Calculated properties

pair of bare Ru(0001) and, as its reference, amorphous TiO₂ with 4.1 OH/nm², initial uptake of bis(2,4-dimethylpentadienyl)ruthenium with no inhibitor, precursor at 10 Pa / transition-state theory on r2SCAN+rVV10 (no better than guessing on published processes) (remark: this method missed its lab check on sticking probabilities; first steps on ideal surfaces, not a film's selectivity; one patch of a glass that a learned potential made; this approach missed its lab check on selectivity; uptake on Ru(0001) may be too high; uptake on TiO2 may be too high) / log10 of the relative uptake rate on Ru(0001) versus TiO₂ at 250 °C: 1.3 / log10 of the relative uptake rate on Ru(0001) versus TiO₂ at 350 °C: 1.7